AlB2 [P6/mmm, #191], spin-orbit: if heavy by linear response in r²SCAN → total EPC strength 0.47
PtSe [P42/mmc, #131] by r²SCAN with spin-orbit coupling → signed inversion gap at the r2SCAN level (positive if normal, negative if inverted) 0.31 eV
Ni4CuO5 [P-1, #2] by r²SCAN+U+rVV10 → atomic volume 9.1 A^3/atom
Sn6ZnMg5Sb12 [I-4, #82] by hybrid DFT (HSE06) → computed E_gap 0.60 eV
SnRh2NiCu4O8 [P2/m, #10] by r²SCAN+U → E_form -1.06 eV per atom
Au3Al [Pm-3m] by r²SCAN, from the Fermi surface → mean plasma energy ħω_p 8.62 eV
Sn3AgPd2Mg3Li [P3m1, #156] by r²SCAN+rVV10, for the best-conducting or the mean polarisation → lowest plasmon energy (best-conducting or mean polarization) 2.25 eV
NiO2 [Fd-3m, #227] by r²SCAN+U → atomic volume 10.0 A^3/atom
NiMgP2O7 [P1, #1] by r²SCAN+U (remark: the magnetic order is undecided) → largest atomic magnetic moment 1.73 μ_B, net magnetization 0.04 T, min(E_non-FM) − EFM 0.0 meV per magnetic atom
SrTeO3 [P21/c], no spin by DFT (r2SCAN) → computed smallest valence-to-conduction band separation at the same k-point 3.82 eV
Rh3Mg2Sb [R-3m, #166], (11-20) facet by DFT (PBEsol) → surface formation energy 1.41 J/m^2
Al2TiO5 [P-1] by r²SCAN, harmonic → phonon cutoff frequency from r2SCAN 932 1/cm, r2SCAN ω_min at q-points doubling the primitive cell (< 0 if imaginary) 124 1/cm, band-edge frequency ratio f_upper/f_lower of the first phononic bandgap calculated with r2SCAN (1 if no gap exists) 1
HfMgN2 [R-3m, #166], carriers: holes by PBEsol, with HSE06's band energies → hole DOS effective mass from the HSE06 band structure 0.80 m₀
ZnGa3ON3 [R3m], temperature: 300, grain: 20 by DFT (r2SCAN) → lattice thermal conductivity κL in the c direction at 300 K from the phonon BTE with the r2SCAN functional 46.43 W m-1 K-1
AlNbO3 [P-1] by hybrid DFT (HSE06) → computed smallest valence-to-conduction band separation at the same k-point 1.30 eV
Nb4CN3 [P3m1, #156], (10-13) facet by DFT (PBEsol) → surface formation energy 2.15 J/m^2